Computed values

Formula & Space group & Method & Result \\
\hline
NbW4Ge3Si7 & Cm, no. 8 & PET-OMat-S (machine-learned potential) & lowest q = 0 optical phonon frequency ν_opt (minus sign if imaginary) 97.40 cm^-1 \\
ordered Al0.25Ga0.75N & P3m1, no. 156 & GFN1-xTB (tight binding) & lowest q = 0 optical phonon frequency ν_opt (minus sign if imaginary) 72.41 cm^-1 \\
LiZnPS4 & I-4 & DFT-r2SCAN & lowest q = 0 optical phonon frequency ν_opt (minus sign if imaginary) 86.52 cm^-1; direction-averaged optical dielectric constant 4.530; long-wavelength index of refraction (isotropic average) 2.128; Δn (n_e − n_o) 0.018 \\
ScGaAl2S6 & R3 & PET-MAD-S 1.6 (machine-learned potential) & lowest q = 0 optical phonon frequency ν_opt (minus sign if imaginary) 99.77 cm^-1 \\